First-principles data

- SmCrS₃ (Pnma, No. 62): r²SCAN modulus of elasticity in shear 56.0 GPa, modulus of elasticity in tension 141 GPa, transverse contraction ratio 0.25, density 5.29 g/cc, B 94.6 GPa, universal anisotropy index (5G_V/GR + KV/KR − 6) 0.42
- La9Ni5O19 (Fmm2): r2SCAN+U modulus of elasticity in shear 60.3 GPa, modulus of elasticity in tension 157 GPa, transverse contraction ratio 0.30, density 6.51 g/cc, B 132 GPa, universal anisotropy index (5G_V/GR + KV/KR − 6) 0.25
- Zr₂Mn₂Sn (Cmmm, No. 65): r²SCAN modulus of elasticity in shear 44.1 GPa, modulus of elasticity in tension 114 GPa, transverse contraction ratio 0.29, density 7.03 g/cc, B 89.5 GPa, universal anisotropy index (5G_V/GR + KV/KR − 6) 0.68
- Sr₄MgNb₃O₁₂ (Im3̄m, No. 229): r²SCAN modulus of elasticity in shear 92.9 GPa, modulus of elasticity in tension 234 GPa, transverse contraction ratio 0.26, density 5.42 g/cc, B 163 GPa, universal anisotropy index (5G_V/GR + KV/KR − 6) 0.09
- Lu4Hf3O12 (P-1): r²SCAN modulus of elasticity in shear 83.3 GPa, modulus of elasticity in tension 217 GPa, transverse contraction ratio 0.30, density 9.94 g/cc, B 184 GPa, universal anisotropy index (5G_V/GR + KV/KR − 6) 0.40
- Mg₃PtGa₃ (C2/m, No. 12): r²SCAN modulus of elasticity in shear 28.6 GPa, modulus of elasticity in tension 74.7 GPa, transverse contraction ratio 0.30, density 6.25 g/cc, B 55.0 GPa, universal anisotropy index (5G_V/GR + KV/KR − 6) 4.2
- thallium selenate (P2₁2₁2₁, No. 19): r²SCAN modulus of elasticity in shear 9.5 GPa, modulus of elasticity in tension 25.3 GPa, transverse contraction ratio 0.33, density 6.90 g/cc, B 25.3 GPa, universal anisotropy index (5G_V/GR + KV/KR − 6) 0.09 [observed: Tl2SeO4 (Pnma): density 7.043 g/cm³]
- Ni3RuSi4 (Pm): r²SCAN modulus of elasticity in shear 108 GPa, modulus of elasticity in tension 275 GPa, transverse contraction ratio 0.27, density 6.56 g/cc, B 193 GPa, universal anisotropy index (5G_V/GR + KV/KR − 6) 0.61
- RhPdZnIn (Pmmm, No. 47): r²SCAN modulus of elasticity in shear 64.8 GPa, modulus of elasticity in tension 172 GPa, transverse contraction ratio 0.33, density 10.6 g/cc, B 164 GPa, universal anisotropy index (5G_V/GR + KV/KR − 6) 1.1
- Pd₇AgP₂ (I4/mmm, No. 139): r²SCAN modulus of elasticity in shear 43.9 GPa, modulus of elasticity in tension 121 GPa, transverse contraction ratio 0.38, density 9.93 g/cc, B 164 GPa, universal anisotropy index (5G_V/GR + KV/KR − 6) 0.40
- Pt₂CuZn (I4/mmm, No. 139): r²SCAN modulus of elasticity in shear 65.1 GPa, modulus of elasticity in tension 177 GPa, transverse contraction ratio 0.36, density 15.6 g/cc, B 203 GPa, universal anisotropy index (5G_V/GR + KV/KR − 6) 1.6
- ErAgP2Se6 (P-31c): r2SCAN+rVV10 modulus of elasticity in shear 14.4 GPa, modulus of elasticity in tension 36.7 GPa, transverse contraction ratio 0.27, density 5.35 g/cc, B 23.5 GPa, universal anisotropy index (5G_V/GR + KV/KR − 6) 1.3